| formula | space group | system | method | remark | highest phonon wavenumber at q = 0 (without LO–TO splitting) [1/cm] |
|---|---|---|---|---|---|
| K$_2$GeI$_6$ | I4/m | - | GGA-PBEsol | without LO-TO splitting | 173 |
| Tl2SnCl6 | Fm-3m | +1.5% biaxial strain in the (001) plane | GGA-PBEsol | without LO-TO splitting | 309 |
| Ti8Co4SnSb3 | Cm | - | PET-OMat-S (machine-learned potential) | without LO-TO splitting | 276 |
| Ti$_3$WS$_4$Se$_4$ | R3m | - | SevenNet-l3i5 (machine-learned potential) | without LO-TO splitting | 359 |
| ZnNi$_2$RhSc$_4$ | R$\bar{3}$m | - | GGA-PBEsol | without LO-TO splitting | 261 |
| C28H26Sn2 | P-1 | - | rVV10 | without LO-TO splitting | 3152 |
| ordered Mg$_2$SnS$_{0.5}$Te$_{2.5}$ | P3m1 | - | MACE-MPA-0 (machine-learned potential) | without LO-TO splitting | 239 |
| LaLuO3 | P3m1 | - | r²SCAN | without LO-TO splitting | 524 |
| Ag2CdGeSe2Te2 | Fmm2 | - | SevenNet-0 (machine-learned potential) | without LO-TO splitting | 221 |
| IrMo$_3$N | Pm$\bar{3}$m | - | r²SCAN | without LO-TO splitting | 630 |
| AlNi$_4$U | F$\bar{4}$3m | biaxial ε$_∥$ = +3%, (001) plane | GGA-PBEsol | without LO-TO splitting | 366 |
| AlFe$_2$Si | P4/mmm | - | MACE-MPA-0 (machine-learned potential) | without LO-TO splitting | 326 |
| C$_{10}$H$_{10}$Br$_4$ | P2$_1$/c | under 2 GPa | r2SCAN+D3(BJ) | without LO-TO splitting | 3205 |
| PaAsSe | P4/nmm | - | GGA-PBEsol | without LO-TO splitting | 202 |
| PbBa$_2$S$_3$ | P$\bar{3}$m1 | - | SevenNet-0 (machine-learned potential) | without LO-TO splitting | 232 |
| C5H13Cl3N2Cd | P21 | - | rVV10 | without LO-TO splitting | 3231 |
| methylammonium hexafluorosilicate (C$_2$H$_{12}$F$_6$N$_2$Si) | C2/c | under 3 GPa | rVV10 | without LO-TO splitting | 3327 |
| Cu$_2$NiFe | P4mm | - | GGA-PBEsol | without LO-TO splitting | 287 |
| Y2Cu2S | P-6m2 | - | PET-OMat-S (machine-learned potential) | without LO-TO splitting | 275 |
| Ba3Ag3Cd2GaGe6 | F222 | - | PET-OMat-S (machine-learned potential) | without LO-TO splitting | 202 |
| CoRu$_3$NbTa$_3$ | Amm2 | - | MACE-MPA-0 (machine-learned potential) | without LO-TO splitting | 211 |
| Pd4AgCuAl2 | R-3m | - | EAM (force field) | without LO-TO splitting | 243 |
| In$_4$ZnP$_4$Te | R3m | - | SevenNet-0 (machine-learned potential) | without LO-TO splitting | 328 |
| GaCo$_2$Fe | P4/mmm | - | SevenNet-0 (machine-learned potential) | without LO-TO splitting | 269 |
| Ni$_4$Ir$_4$Fe | I4/mmm | - | PET-OMat-S (machine-learned potential) | without LO-TO splitting | 234 |
| V$_2$Sb | I4/mmm | - | PET-OMat-S (machine-learned potential) | without LO-TO splitting | 257 |
| PdZrSi | P6$_3$mc | - | GGA-PBEsol | without LO-TO splitting | 325 |
| CdZn5S5Se | P3m1 | - | r²SCAN | without LO-TO splitting | 346 |
| Gd2Mn2O7 | C2/m | - | CHGNet 0.3.0 (machine-learned potential) | doubtful: it relaxed to a cell whose proportions differ from the given one's by over 8%; without LO-TO splitting | 621 |
| ordered Sn$_{0.5}$Ge$_{0.5}$ | P6$_3$mc | - | GFN1-xTB (tight binding) | without LO-TO splitting | 235 |
| AuCdF$_5$ | P$\bar{1}$ | - | SevenNet-0 (machine-learned potential) | without LO-TO splitting | 534 |
| ordered AlP$_{0.4}$As$_{0.6}$ | I$\bar{4}$m2 | - | GGA-PBEsol | without LO-TO splitting | 439 |